First-principles data

Crystal & System & Theory & Remark & Result \\
\hline
gas-phase reaction Ti(CF3)(OMe)3 → Ti(OMe)3 + CF3 & - & ωB97M(2)//PBE0-D3(BJ) & - & bond dissociation enthalpy at 298 K 260.8 kJ/mol \\
gas-phase reaction Ge(tBu)Cl3 → GeCl3 + tBu & - & PBE0-D3(BJ) & - & bond dissociation enthalpy at 298 K 287.7 kJ/mol; reaction entropy at 298 K and 1 bar 210 J/(mol K) \\
gas-phase reaction Co(CO)2(NO)(NH3) → Co(CO)(NO)(NH3) + CO & - & PBE0-D3(BJ) & this method missed its lab check; the functionals disagree widely & bond dissociation enthalpy at 298 K 125.2 kJ/mol; reaction entropy at 298 K and 1 bar 157 J/(mol K) \\
the gas-phase reaction GeCpMe3 → GeMe3 + Cp & - & CCSD(T)//PBE0-D3(BJ) & not checked against measurements & bond dissociation enthalpy at 298 K 281.4 kJ/mol \\
gas-phase reaction TeMe → Te + Me & - & ωB97M(2)//PBE0-D3(BJ) & spin-orbit coupling is treated only roughly & bond dissociation enthalpy at 298 K 232.2 kJ/mol \\
the gas-phase reaction Si(NMe2)3(dmp) → Si(NMe2)3 + dmp & dmp: 3-dimethylaminopropyl & ωB97M-V//PBE0-D3(BJ) & not checked against measurements & bond dissociation enthalpy at 298 K 385.1 kJ/mol; Gibbs energy of reaction at 298 K and 1 bar 317 kJ/mol; Gibbs energy of reaction at 500 K and 1 bar 268 kJ/mol; Gibbs energy of reaction at 700 K and 1 bar 219 kJ/mol \\
gas-phase reaction BH3(NCMe) → BH3 + MeCN & NCMe: acetonitrile & ωB97M-V//PBE0-D3(BJ) & this method missed its lab check & bond dissociation enthalpy at 298 K 83.8 kJ/mol; Gibbs energy of reaction at 298 K and 1 bar 44 kJ/mol; Gibbs energy of reaction at 500 K and 1 bar 16 kJ/mol; Gibbs energy of reaction at 700 K and 1 bar -12 kJ/mol \\
gas-phase reaction SnH3(nPr) → SnH3 + nPr & - & ωB97M(2)//PBE0-D3(BJ) & - & bond dissociation enthalpy at 298 K 278.3 kJ/mol \\
gas-phase reaction TiCl3(OtBu) → TiCl3 + OtBu & - & PBE0-D3(BJ) & not checked against measurements & bond dissociation enthalpy at 298 K 392.9 kJ/mol; reaction entropy at 298 K and 1 bar 171 J/(mol K) \\
gas-phase reaction Ti(NMe2)3(acac) → Ti(NMe2)3 + acac & acac: acetylacetonato & ωB97M-V//PBE0-D3(BJ) & not checked against measurements; unsure, as CCSD(T) disagrees & bond dissociation enthalpy at 298 K 414.4 kJ/mol; Gibbs energy of reaction at 298 K and 1 bar 351 kJ/mol; Gibbs energy of reaction at 500 K and 1 bar 306 kJ/mol; Gibbs energy of reaction at 700 K and 1 bar 262 kJ/mol \\
gas-phase reaction Ru(OAc)3 → Ru(OAc)2 + OAc & - & r²SCAN-D4//PBE0-D3(BJ) & not checked against measurements & bond dissociation enthalpy at 298 K 321.0 kJ/mol \\
gas-phase reaction GeMe2Cl2 → GeMe2Cl + Cl & - & PBE0-D3(BJ) & - & bond dissociation enthalpy at 298 K 412.3 kJ/mol; reaction entropy at 298 K and 1 bar 144 J/(mol K) \\
gas-phase reaction Ti(NHtBu)(NMe2)3 → Ti(NMe2)3 + NHtBu & - & ωB97M-V//PBE0-D3(BJ) & not checked against measurements; unsure, as CCSD(T) disagrees & bond dissociation enthalpy at 298 K 346.2 kJ/mol; Gibbs energy of reaction at 298 K and 1 bar 288 kJ/mol; Gibbs energy of reaction at 500 K and 1 bar 246 kJ/mol; Gibbs energy of reaction at 700 K and 1 bar 205 kJ/mol \\
gas-phase reaction Zr(NMe2)2(OiPr)2 → Zr(NMe2)2(OiPr) + OiPr & - & r²SCAN-D4//PBE0-D3(BJ) & not checked against measurements & bond dissociation enthalpy at 298 K 461.1 kJ/mol \\
gas-phase reaction SnCl2(NH3) → SnCl2 + NH3 & - & PBE0-D3(BJ) & not checked against measurements & bond dissociation enthalpy at 298 K 90.7 kJ/mol; reaction entropy at 298 K and 1 bar 131 J/(mol K) \\
the gas-phase reaction SiH3Et → SiH3 + Et & - & r²SCAN-D4//PBE0-D3(BJ) & - & bond dissociation enthalpy at 298 K 320.1 kJ/mol \\
gas-phase reaction CHCl3 → CCl3 + H & - & CCSD(T)//PBE0-D3(BJ) & - & bond dissociation enthalpy at 298 K 391.7 kJ/mol \\
gas-phase reaction TiBr(OMe)3 → Ti(OMe)3 + Br & - & PBE0-D3(BJ) & - & bond dissociation enthalpy at 298 K 350.7 kJ/mol; reaction entropy at 298 K and 1 bar 173 J/(mol K) \\
gas-phase reaction AlH(NMe2)2 → Al(NMe2)2 + H & - & CCSD(T)//PBE0-D3(BJ) & not checked against measurements & bond dissociation enthalpy at 298 K 365.0 kJ/mol \\
gas-phase reaction IrCp(CO)(NMe3) → IrCp(NMe3) + CO & - & CCSD(T)//PBE0-D3(BJ) & not checked against measurements; a species has a lower, rearranged form & bond dissociation enthalpy at 298 K 276.6 kJ/mol \\
gas-phase reaction SnMe3(NSi2H6) → SnMe3 + NSi2H6 & NSi2H6: disilylamido & ωB97M(2)//PBE0-D3(BJ) & not checked against measurements & bond dissociation enthalpy at 298 K 377.7 kJ/mol \\
gas-phase reaction SnBr → Sn + Br & - & ωB97M-V//PBE0-D3(BJ) & spin-orbit coupling is treated only roughly & bond dissociation enthalpy at 298 K 303.9 kJ/mol; Gibbs energy of reaction at 298 K and 1 bar 280 kJ/mol; Gibbs energy of reaction at 500 K and 1 bar 264 kJ/mol; Gibbs energy of reaction at 700 K and 1 bar 247 kJ/mol \\
the gas-phase reaction Ga(MeCp)3 → Ga(MeCp)2 + MeCp & - & ωB97M-V//PBE0-D3(BJ) & not checked against measurements & bond dissociation enthalpy at 298 K 237.7 kJ/mol; Gibbs energy of reaction at 298 K and 1 bar 175 kJ/mol; Gibbs energy of reaction at 500 K and 1 bar 130 kJ/mol; Gibbs energy of reaction at 700 K and 1 bar 84 kJ/mol \\
the gas-phase reaction W(NtBu)2(OMe)2 → W(NtBu)2(OMe) + OMe & - & ωB97M(2)//PBE0-D3(BJ) & not checked against measurements & bond dissociation enthalpy at 298 K 422.7 kJ/mol \\